Compound  Space group  System  Method  Remark  Result  measured
(10-10) rhombohedral Sc4IrCu2Zn surface  R-3m  film thickness 5.3 Å  N12  doubtful: it includes the strain energy of another functional's geometry  specific surface energy 1.68 J m-2  -
(010) monoclinic Sc6As5Se surface  C2/m  film thickness 5.7 Å  PET-MAD-S 1.6 (machine-learned potential)  -  specific surface energy 1.68 J m-2  -
Ga3AlB11P15  P1  -  r2SCANh  -  theoretical largest Eg near the Fermi energy 1.121 eV; theoretical energy of the lowest unoccupied state relative to the highest occupied state 1.121 eV  -
rhombohedral SrNi2As2O8  R-3  -  PBEsol+DMFT  -  largest screened d-shell local moment in the paramagnetic phase 1.867 Bohr magnetons; largest unscreened (instantaneous) d-shell local moment 1.904 Bohr magnetons  -
TaW2Mo  Immm  (010) surface, 4.5 Å film  vdW-DF3-opt1  -  density of states within about 0.2 eV of the Fermi energy 1.299 states/eV per atom  -
monoclinic Y3CoTe  P21/m  -  AM05  -  density of states within about 0.4 eV of the Fermi energy 0.963 states/eV per atom  -
orthorhombic NaScP2S6  Fdd2  -  MS0  doubtful: it includes the strain energy of another functional's geometry  formation energy per atom -1.01 eV per atom  -
wadsleyite (Mg2SiO4)  Imma  arsenic at the silicon position (As(Si)), 1/4 substitution  hybrid DFT (HSE06)  -  theoretical largest Eg near the Fermi energy 2.223 eV; theoretical energy of the lowest unoccupied state relative to the highest occupied state 1.704 eV; M_tot per cell 1 Bohr magnetons; largest atomic spin magnetic moment 0.249 Bohr magnetons  undoped Mg2SiO4 (forsterite, Pnma): band gap 8.7 eV (300 K, normal-incidence specular reflectance)